First-principles data

Task: estimate the r²SCAN0 result for NaCl-type indium(II) telluride (remark: the same as without the splitting, since it is a metal in r²SCAN0).
Answer: highest zone-centre mode frequency (LO/TO splitting included) 80.0 cm⁻¹

Task: estimate the PBEsol+U, on the crystal relaxed again in that result for perovskite potassium trifluorocobaltate(II).
Answer: highest zone-centre mode frequency (LO/TO splitting included) 522 cm⁻¹